Simulation summary

Crystal; Symmetry; Case; Functional; Remark; Result; measured
MnNiCuO4; No. 95; -; derived from displacements and Berry phases for the dielectric response (r²SCAN+U); -; lowest polar vibration 65 cm⁻¹; -
Zn2MgTe3; No. 44; temperature: 300; Boltzmann equation in r²SCAN; -; "mean lattice thermal conductivity at 300 K by the Boltzmann equation in r2SCAN 13.54 W/(m K); lattice thermal conductivity in its worst direction at 300 K by the Boltzmann equation in r2SCAN 13.09 W/(m K); ratio of the best direction's lattice thermal conductivity to the worst's at 300 K by the Boltzmann equation in r2SCAN 1.10; mean width of the phonons, as a share of their frequency, in r2SCAN at 300 K 1.0 %; share of the lattice thermal conductivity that is tunnelling between modes at 300 K by the Boltzmann equation in r2SCAN 0.57 %"; -
In4SbAs3; P-43m; -; r²SCAN+rVV10, harmonic; -; "lowest phonon among the waves that double the cell (negative if imaginary) by r2SCAN 38 cm⁻¹; highest phonon at Γ without the LO shift by r2SCAN 207 cm⁻¹; lowest optical phonon at Γ (negative if imaginary) by r2SCAN 47 cm⁻¹; mean phonon frequency by r2SCAN 138 cm⁻¹; zero-point energy by r2SCAN 25.7 meV per atom; ratio of the lowest phonon gap's upper edge to its lower (1 if there is no gap) by r2SCAN 1"; -
LiLaC2N4; No. 11; -; DFT (r2SCAN); -; electronic permittivity by r2SCAN 4.02; -
Ga3SrGe; No. 107; -; DFT-LDA; -; "shear modulus 25 GPa; Young's modulus 65 GPa"; -
ZrS3; No. 11; -; r²SCAN+rVV10; -; "density 3.72 g/cm³; energy above competing phases -92 meV/atom; cohesive energy 5.24 eV/atom"; density = 3.82 g/cm³
hexagonal GaYO3; No. 185; gap: HSE06, wavelength: 589, thickness: 500; r²SCAN with independent particles and HSE06's gap, where absorption reaches 1 per μm; by direct transitions alone, 0.24 eV above the indirect gap; photon energy at which absorption reaches 1 per μm 4.98 eV; -
Bi5Sn2Ba4; No. 10; -; r²SCAN+rVV10; -; "ratio of the second-greatest to the greatest of the three principal plasma energies 0.92; share of sunlight that a flat surface absorbs 48 %; transmittance of daylight through a film 200 nm thick 0.00 %; plasmonic quality −ε1/ε2 at 555 nm 0.11; reflectance at 555 nm 49 %; contrast of the reflectance between polarisations at 555 nm 32 points"; -
CdCa2Sb2; No. 62; temperature: 900, bands: hse06, doping: 19; Boltzmann transport in two models of scattering (r²SCAN's bands fitted to HSE06's, with spin-orbit coupling); -; two-signed Seebeck coefficient at 900 K 133 μV/K; -
TaSb2; No. 12; -; phonons alone in PBEsol, at 300 K; -; mean free path of electrons at 300 K 21.1 nm; -
AlPt2O6; No. 58; -; DFT (r2SCAN); -; formation energy -1.28 eV/atom; -
Zn2CaTe3; No. 9; -; AMSET without the carriers' screening of phonons (r²SCAN's bands fitted to HSE06's, with spin-orbit coupling); -; "mobility of electrons at 900 K by AMSET 48 cm²/(V s); peak power factor with electrons at 900 K by AMSET 4.3 μW/(cm K²); Seebeck coefficient with 10¹⁹ electrons per cm³ at 900 K by AMSET -242 μV/K; peak figure of merit with electrons at 900 K for an assumed lattice 0.32; mobility of electrons at 900 K by AMSET along the second-best axis 39 cm²/(V s); rate at which polar phonons scatter electrons in the pure crystal at 900 K 129.2 per ps"; -
TmAgTe2; P3m1; -; DFT (r2SCAN); -; bulk modulus 48 GPa; -
BiSb3S6; No. 11; plane: (-1 0 2), donors: 5, acceptors: 5, bias: 0.3; Kwant, on bands from HSE06 with spin-orbit coupling; or more, for an indirect gap, without phonons; tunnelling resistance at zero bias 5 log₁₀ of Ω cm²; -
Sr2BaO3; No. 164; -; DFT (r2SCAN); -; "density 5.40 g/cm³; energy above competing phases 20 meV/atom; cohesive energy 5.24 eV/atom"; -
C10N2SeF6; No. 4; -; r²SCAN+rVV10; -; net magnetic moment 0.00 μB/atom; -
Pt2Sc3; No. 139; -; r²SCAN+rVV10; -; "shear modulus 46 GPa; Young's modulus 121 GPa"; -
InBaGeH; No. 156; -; DFT (r2SCAN); -; volume 23.9 Å³/atom; -
Ag2GeO3; No. 19; -; HSE06, on the structure from r²SCAN; -; electronic permittivity in HSE06 4.32; -
Ga3LaCaS7; No. 4; -; r²SCAN+rVV10; -; "density 3.59 g/cm³; energy above competing phases 22 meV/atom; cohesive energy 4.56 eV/atom"; -
NbZrO4F; No. 17; -; hybrid DFT (HSE06); -; theoretical band gap 4.71 eV; -
SnHgMgSiP4; No. 82; -; r²SCANh, of the electrons alone, at long wavelengths; -; "birefringence 0.065; refractive index 3.070"; -
delta1-ZnLiPO4; -; (100)-oriented surface; DFT (r2SCAN); -; ionization energy 6.78 eV; -
MgSnP2; I-42d; -; r²SCAN+rVV10; -; "lattice thermal conductivity along a at 300 K by the Boltzmann equation in r2SCAN 17.92 W/(m K); lattice thermal conductivity along b at 300 K by the Boltzmann equation in r2SCAN 17.92 W/(m K); lattice thermal conductivity along c at 300 K by the Boltzmann equation in r2SCAN 20.36 W/(m K); free path beyond which half of the heat is carried at 300 K by the Boltzmann equation in r2SCAN 240.0 nm; mean lattice thermal conductivity with one isotope of each element at 300 K by the Boltzmann equation in r2SCAN 19.77 W/(m K); share of the heat-carrying phonons' scattering that is by four-phonon collisions at 300 K by the Boltzmann equation in r2SCAN 8.0 %"; -
K3TbP2O8; No. 11; (10-1)-oriented surface; DFT (r2SCAN); -; surface energy 0.45 J/m2; -
Ga3NiHf2; No. 166; (21-31)-oriented surface, non-spin-polarized; DFT (PBEsol); -; surface energy 1.92 J/m2; -
OsP4; No. 20; -; DFT (r2SCAN); -; net magnetic moment 0.00 μB/atom; -
HfSe2S; P21/m; -; hybrid DFT (HSE06); -; net magnetic moment 0.00 μB/atom; -
BaCsBr3; No. 161; -; a model fitted to full electron-phonon transport (PBEsol, on bands fitted to HSE06's, with spin-orbit coupling); -; best power factor with holes, as a mean over directions, by a model fitted to full matrix elements 0.7 μW/(cm K²); -
Cs2Pt3Se4; Fmmm; -; r²SCAN+rVV10; -; volume 28.5 Å³/atom; -
Cr2B; No. 70; -; DFT (r2SCAN); -; "density 6.74 g/cm³; energy above competing phases 58 meV/atom; cohesive energy 4.61 eV/atom; states at Fermi level 0.45 per eV per atom"; density = 6.53 g/cm³ (orthorhombic, calculated from the unit cell)
Cu3Zr4; No. 139; (001)-oriented surface; DFT (r2SCAN); -; surface energy 1.81 J/m2; -